DFT results

We ran DFT (r2SCAN) on TaNb3VN5 (space group R3m) (at 4 GPa) and found that its average volume per atom is 10.2 Å^3/atom.